Simulation summary

Task: estimate the r²SCAN+rVV10 result for a free-standing (210) film of 8 cation layers cut from antipolar orthorhombic (Pbca) Hf0.5Zr0.5O2 (indexed on a 10.0 × 5.2 × 5.1 Å cell, Hf and Zr in alternate planes, with 6 H2O taken up on each face per 73 Å² cell) (remark: not checked against measurements; sensitive to the arrangement of H).
Answer: average cation–OH bond length for OH coordinated to 3 cations on the higher-vacuum-level face 2.27 Å, mean net charge per OH from Bader analysis (bound to 3 cations, higher-vacuum-level face) -0.69 e, mean d(cation–H2O) for H2O bonded to 1 cation on the face with higher E_vac 2.23 Å and atoms-in-molecules (AIM) charge averaged over H2O species bonded to 1 cation on the face with the higher-lying vacuum level -0.01 e